Calculated properties

Formula, Symmetry, Case, Method, Remark, Result
monoclinic hafnium(IV) oxide, P2_1/c, "pair made of a tin atom occupying a hafnium lattice site and a sulfur atom occupying an oxygen lattice site, charge +2, on the O site with 3 Hf at 2.04 to 2.14 Å, atom: S with 1 O at 1.72 Å and 4 Hf at 2.48 to 3.30 Å, part of the defect", HSE06 ΔSCF on r2SCAN geometries, "such values missed their lab check, which had only other elements", S 2p core-level shift with respect to S_O in the 0 charge state 3.22 eV
non-crystalline In–Ga–Zn oxide with [In]:[Ga]:[Zn] = 2:1:2, -, "In atom (bonded to 6 O; to 5 O without the defect; 2.67 Å from the defect) at interstitial H (charge +1; as a hydroxyl; nearest metals Zn at 2.4 Å, In at 2.7 Å, In at 2.7 Å, In at 2.8 Å and Zn at 2.9 Å)", DFT (r2SCAN), "not checked against measurements; a learned potential made the glass; without the cell's charged background, about 0.2 eV higher per unit of positive charge; with the core hole its sign may differ", initial-state In 1s core-level binding energy shift relative to the In average in the defect-free film 0.42 eV; initial-state indium 1s core-electron binding energy minus that of the same atom without the defect -0.05 eV
amorphous In-Zn oxide (In:Zn = 1:3), -, "O atom (bonded to 5 Zn at 2.00 to 2.19 Å), defect-free, quenched sample 7", HSE06 on r2SCAN geometries, such values missed their lab check; a learned potential made the glass, ¹⁷O C_Q 1.63 MHz
periclase (magnesium monoxide), -, "pair made of a boron atom occupying a magnesium lattice site and a boron atom occupying a magnesium lattice site, charge -1, spin 1/2, about C2v symmetry, nucleus: Mg with 6 O at 2.05 to 2.20 Å, 2.7 Å from the atom with the most spin, mean of 4 alike", hybrid DFT (HSE06), -, CQ(²⁵Mg) 4.55 MHz; EFG asymmetry parameter η 0.40; net unpaired spin inside the atomic Voronoi polyhedron 0.003 electrons
non-crystalline In–Ga–Zn oxide with [In]:[Ga]:[Zn] = 2:3:1, -, "O atom (neighbours Zn at 1.97 Å (which has 5 O), Ga at 1.98 Å (5 O), In at 2.24 Å (5 O), In at 2.41 Å (5 O)), defect-free quenched configuration #4, spectral broadening 1 eV, measured ZnO peak used as the energy calibration standard", r2SCAN with a full core hole, not checked against measurements; a learned potential made the glass, "oxygen K-edge photoabsorption cross section at peak 1 of 4 1.08 Mb; O K-edge absorption cross section at the 2nd of 4 peaks 0.82 Mb; σ_peak (O K-edge XAS, peak 3 of 4) 0.68 Mb; O K-edge absorption cross section at the 4th of 4 peaks 0.43 Mb"
interstitial In in amorphous W64B20N16, -, "geometry-optimized from the largest cavities, site average", PBEsol on r2SCAN geometries, the same calculation in r2SCAN missed its lab check; a learned potential made the glass; other atoms move most in some hops; some hops don't start from their lowest state; single hops understate the barrier to diffusion, "migration barrier of the lowest-energy single hop, relative to its starting site 2.45 eV; E_sol at the TS of the minimum-barrier hop (vs. bulk In) 4.63 eV"
Pt diffusion along the coincidence interface of Ir(111) with Ti-terminated TiN(111), -, "matched at 16:13 surface cells, rotated by 13.9°, TiN strained by 0.8% and 0.8%", DFT (r2SCAN), "this method missed its lab check; an idealized interface; metastable, as the host can rebuild around the defect", energy of the Pt–vacancy complex on Ir sites above the most stable Pt configuration there 1.21 eV
Ru2Al3, I4/mmm, "C bound to the Ru vacancy, C coordinated by 4 Ru and 1 Al, one Al displaced from its lattice site onto the Ru sublattice", DFT (r2SCAN), -, q_Bader(C) -1.03 e; C Bader volume 10.3 Å³
cubic yttrium sesquioxide, -, "pair made of a germanium atom occupying an yttrium lattice site and an aluminum atom occupying an yttrium lattice site, charge 0, spin 1/2, on the Y site with 6 O at a mean 2.28 Å and the Y site with 6 O at a mean 2.28 Å, about C1 symmetry, nucleus: Ge with 3 O at 1.82 to 1.89 Å, part of the defect and with the most spin", r2SCAN on HSE06 geometries, this charge is never the stable one, ⁷³Ge NQCC (eQV_zz/h) 20.0 MHz; net unpaired spin inside the atomic Voronoi polyhedron 0.484 electrons
rhombohedral barium metatitanate, -, "sodium atom occupying a barium lattice site, Δμi = 0 for all elements, relative to the elemental phases", hybrid DFT (HSE06), not checked against measurements, defect formation energy at mid-gap 3.61 eV; defect charge state q (EF at midgap) -1 e; energy of formation for net charge +3 with the electron chemical potential at the VBM 2.48 eV; energy of formation for net charge +2 with the electron chemical potential at the VBM 3.19 eV; energy of formation for net charge +1 with the electron chemical potential at the VBM 4.00 eV; energy of formation for net charge -1 with the electron chemical potential at the VBM 5.69 eV
Si-site vacancy close to the SiO2/Si0.5Ge0.5(001) interface with relaxed Si0.5Ge0.5, -, "1.8 Å into the Si0.5Ge0.5 from interface 2, at a site bonded to 1 Ge + 1 O + 2 Si", TASK, one site in one model; not converged with the cell's size; the same calculation in HSE06 missed its lab check, "spacing of the (q/q−1) and (q+1/q) charge transition levels, U_eff = ε(q/q−1) − ε(q+1/q), at q = -1 0.54 eV"
oxidation of the Cd–S bond in the CdS cluster model Cd(OH)(H2O)2-SH by Br2 in aqueous solution, -, "reactants plus 3 explicit H2O, etchant conc. 1 M, multistep oxidative route", r2SCAN-D4/SMD//B3LYP-D4, "this method missed its lab check; no saddle was found, so a constrained structure stands in for it; includes the metal's uptake of water; the metal may hold too few waters", Gibbs free energy change at 25 °C from the separated reactants to transition state 1 (S-Br bond-forming step) 6.7 kJ mol⁻¹
a free-standing (011) film of 6 cation layers cut from polar orthorhombic (Pca21) ZrO2, -, "polar axis c, bare", one-shot HSE06 on r2SCAN+rVV10 orbitals and geometries, not checked against measurements; includes the effect of the field from its faces' net charge; it may have no barrier to the lower form; only metastable, "surface excess energy per unit area relative to the parent crystal, averaged over both sides 1.647 J/m^2; relative energy with the bulk monoclinic (P21/c) phase set to zero 710.5 meV per cation"
D1a WNi4, -, -, RPBE + Boltzmann transport, the same calculation in r2SCAN missed its lab check, "electron-phonon resistivity at 673 K along [100] 80.7 μΩ cm; ρc(673 K), phonon-limited 51.5 μΩ cm; ρph,avg at 673 K (average over directions) 67.9 μΩ cm"
GaF3(01-12) with an extra GaF3 formula unit, -, "reaction Ga* + 3 F* + 2 NH3(g) → GaF3(NH3)2(g) at the added Ga atom (originally bonded to 6 F), 2.01 nm² surface cell", r2SCAN+rVV10, not checked against measurements, net reaction energy per atom removed 0.25 eV
(2×1)-reconstructed Si(100) surface with each dimer atom capped by a single I, -, "etch step (*Si)2(*SiI)SiI + F2(g) → (*Si)2SiIF + *SiIF (F2 breaking the Si-Si dimer bond), 1.18 nm² surface cell", r2SCAN+rVV10, "includes the strain of a crowded layer; its k-points omit Γ, so the gap may be too wide", slab HOMO energy vs. vacuum before the reaction step -5.53 eV; LUMO level of the slab before the etch step (E_vac = 0) -4.13 eV
Cu(P(CH3)3)Cp adsorbed on Al-terminated θ-CuAl2(001) precovered with 6.0 C2H5 per nm², -, surface cell area 1.83 nm², optB88-vdW//rev-vdW-DF2, the same calculation in rev-vdW-DF2 missed its lab check on clean surfaces; the search may have missed a lower arrangement of the layer; it binds differently on the clean surface, ΔE_ads relative to the clean surface (positive = weaker adsorption) 1.14 eV
dissociation of adsorbed SiH(CH3)3 into adsorbed Si(CH3)3 and H on O-precovered Mo(110) (10.7 O atoms per nm²), -, surface cell area 1.12 nm², rev-vdW-DF2, "the layer has a lower arrangement that the search missed; the barrier may be too high, as the path starts above the reactants' lowest state; the saddle has no imaginary mode on a rigid slab", length of the breaking Si-H bond in the transition state 2.34 Å; transition-state net Bader charge of the adsorbate -0.12 e; zero-point energy contribution to the forward activation barrier -0.03 eV
substitutional Rh at the Mo site 1.7 Å below the Si-terminated (10-11) surface of hexagonal MoSi2, -, -, r2SCAN+rVV10 on rescaled rev-vdW-DF2 geometries, the same calculation in rev-vdW-DF2 missed its lab check on pure metals, "ΔE_sub (Rh from Rh(s), Mo to Mo(s)) -0.11 eV; ΔE_seg (this site minus the equivalent site at 4.6 Å depth) -0.50 eV"
CdF2(111), -, "reaction Cd* + F* + SiI4(g) → CdI* + SiFI3(g) at a top Cd atom (originally bonded to 7 F), 1.50 nm² cell", rev-vdW-DF2//r2SCAN+rVV10, not checked against measurements, ΔE_rxn for the ligand-uptake step -1.68 eV
zincblende gallium monoarsenide, -, "cobalt atom occupying a gallium lattice site, charge -1, spin 3/2, about Td symmetry, nucleus: Co with 4 As at 2.42 Å, part of the defect and with the most spin", r2SCAN on HSE06 geometries, not checked against measurements, e²Qq/h (⁵⁹Co) 0.00 MHz
In-Zn-O in the amorphous phase (In:Zn at. ratio 2:1), -, "In atom (bonded to 5 O; 2.97 Å from the defect) at an O vacancy holding one H (charge -1; as H on metal; the missing O was bonded to 3 In; nearest metals In at 1.7 Å, In at 2.3 Å, In at 2.5 Å, In at 3.0 Å and In at 3.0 Å)", LAK on r2SCAN geometries, "such values missed their lab check, which had only other elements; a learned potential made the glass; the structure isn't a minimum in HSE06; it may ionize in a larger cell; metals trap two of the electrons, and in HSE06 such forms are almost never as stable as charge +1", C_Q (e²qQ/h) of ¹¹⁵In 126 MHz
H3PO4-assisted hydrolysis of the Si–N bond in the SiBN cluster model Si(NH2)3-NHBH2 in aqueous solution, -, "3 additional explicit water molecules, 1 M etchant, associative mechanism", ωB97M-V/C-PCM//B3LYP-D4, "this method missed its lab check; the change with temperature is unreliable; probably overstates the barrier, as another protonated group would leave first; ωB97M-V's Si-N barriers are far below those from measured etch rates", log10 of the per-bond transition state theory rate in s⁻¹ at 80 °C in 1 M etchant -5.2; log10 of the per-bond transition state theory rate in s⁻¹ at 160 °C in 1 M etchant -1.7
amorphous In-Ga-Zn oxide (In:Ga:Zn = 1:3:6), -, "O atom (bonded to 2 Ga and 1 Zn at 1.85 to 2.13 Å), defect-free, quenched sample 5", DFT (r2SCAN), such values missed their lab check; a learned potential made the glass, ¹⁷O C_Q 4.72 MHz; EFG asymmetry parameter η 0.61